We ran DFT-r2SCAN on Al1 B1 P2 [No. 160] (at 8 GPa) (remark: without LO-TO splitting) and found that its highest-frequency Γ mode without LO–TO splitting is 750 cm^-1.
When Al2 N1 P1 [No. 31] is calculated with DFT-r2SCAN, the unit cell dimension a is 3.425 Å, the b is 6.170 Å, the unit cell dimension c is 5.534 Å, the density is 2.810 g/cm³, the average nearest-neighbor distance is 2.016 Å and the d_min(Al–first shell) is 1.910 Å.
We ran HISS on Ag3 Ru1 [No. 187] (constrained to the RuRh3 lattice) (remark: doubtful) and found that its largest local spin magnetic moment μ_spin is 1.335 μ_B.
We ran DFT-r2SCAN on ordered In0.6Al0.4P0.4As0.6 [No. 160] (+1% equibiaxial strain in (0001), other strain components zero) and found that its minimum optical phonon frequency ω_min at the Γ point (imaginary modes negative) is 38.08 cm^-1.
When iron(II) oxide (FeO) [No. 36] (constrained to the MnO lattice) is calculated with DFT-PBEsol, the average nearest-neighbor distance is 1.959 Å and the ⟨dNN⟩ (Fe site, 4-fold coordination) is 1.988 Å.
When I3 In1 Li2 [No. 115] (at 4 GPa) is calculated with DFT (LDA), the volume is 27 Å³/atom.
When strontium orthosilicate (Sr2SiO4) [No. 11] is calculated with rigid-ion Morse (force field), the volume is 16 Å³/atom.
We ran Stillinger-Weber (force field) on Cd1 Te3 Zn2 [No. 157] and found that its minimum optical phonon frequency ω_min at the Γ point (imaginary modes negative) is 56.21 cm^-1.
When Cr2 Mo1 V3 W2 [No. 107] is calculated with MACE-MPA-0 (machine-learned potential), the VRH shear modulus G is 92.30 GPa, the VRH-averaged elastic modulus E is 251.1 GPa, the highest zone-center phonon frequency of the computed cell is 316.4 cm^-1, the mixing energy relative to WMo2Cr and WV2Cr in the P4mm structure is -26.12 meV/atom, the νH is 0.360 and the longitudinal wave velocity of the polycrystalline aggregate is 6.290 km/s.
We ran rVV10 on Hf1 S2 Se2 Sn1 [No. 156] and found that its volume is 25 Å³/atom.
When Bi2 O6 Pb1 Ti1 [No. 146] is calculated with DFT-r2SCAN, the volume is 15 Å³/atom.
When ordered MgGe2S1.5Se1.5 [No. 8] is calculated with r2SCANh+SOC, the computed band gap Eg is 1.1 eV.